Simulation summary

With LDA, we obtain for Mo2CoNiSi8 [P2/m] (at 4 GPa) a D(E) averaged from about 0.4 eV below to about 0.4 eV above EF of 0.334 states/eV per atom. Calculations on Ni₃Sn₂Bi₂ [#8] (ε = +2% along [100], all other strain components zero) with PBE yield a calculated energy band gap of 0.0 eV.